Computed values

Task: estimate the PBEsol ΔSCF on r2SCAN+rVV10 geometries result for a C atom (in CH3O; bonded to 3 H and O) of reacted SiMe3(OMe) (split into C3H9Si (on O) and CH3O (on Zr)) on ZrO2(-111) (monoclinic, clean surface) (coverage = 0.75/nm2) (remark: its lab check passed, but had no case like this; other products may be lower).
Answer: core-level C 1s binding energy (from the vacuum level of the adsorbate-free surface, calibrated to one measured line) 291.02 eV

Task: estimate the r²SCAN result for substitutionally Te-doped InAlP2 (P-4m2, 6.25% of P sites, 1.4×10²¹ cm⁻³) (ordered alloy, neutral dopants in a periodic supercell, undoped r2SCAN lattice parameters, without SOC) (remark: not checked against measurements).
Answer: energy of the conduction valley at 0.21 of the way from Γ to Z relative to the band edge (undoped host) 0.133 eV, change on doping in the energy of the conduction valley at 0.21 of the way from Γ to Z relative to the band edge 0.051 eV, energy of the conduction valley at R relative to the band edge (undoped host) 0.264 eV and change on doping in the energy of the conduction valley at R relative to the band edge 0.055 eV